r2SCAN gives the (101) surface of NbAuAl2 [P4/mmm] a work function of 4.36 eV.
r2SCAN predicts that a (210)-oriented surface of rock-salt vanadium monohydride has a work function of 3.72 eV.